Task: estimate the r2SCAN+rVV10 result for LaCd in Pm-3m (on the lattice of LaZn).
Answer: density of states within about 0.2 eV of the Fermi level 1.133 states/eV per atom and mean Fermi velocity 3.881 10⁵ m/s